First-principles data

Task: estimate the r2SCAN+rVV10 result for a (111) superlattice of perovskite SrTiO3 and CaZrO3 (3 and 1 cation planes in turn, stress-free, space group R3) (remark: not checked against measurements).
Answer: mean zirconium–ligand distance 2.071 Å, d_min of Zr bonds 2.043 Å, Zr effective coordination number 6, maximum displacement of zirconium atoms from their ideal sites 0.10 Å and maximum displacement of oxygen atoms from their ideal sites 0.43 Å